| formula | symmetry | method | result |
|---|---|---|---|
| SrCuGa₃ | Cmcm | r2SCAN | real part of the dielectric function at 633 nm -12; imaginary dielectric function ε2(633 nm) 16 |
| MgPdIn₄ | I4/mcm | r2SCAN | electronic DOS at the Fermi energy 0.40 per eV per atom |